Formula & Case & Method & Remark & Energy change on moving the solute from a substitutional site in bulk Cu to the free-surface site where cleavage leaves it [eV] \\
\hline
sodium at the Σ3 (111)[1$\bar{1}$0] symmetric tilt grain boundary in fcc copper & 1 solute atom per 0.66 nm² & r2SCAN & not checked against measurements & -1.99 \\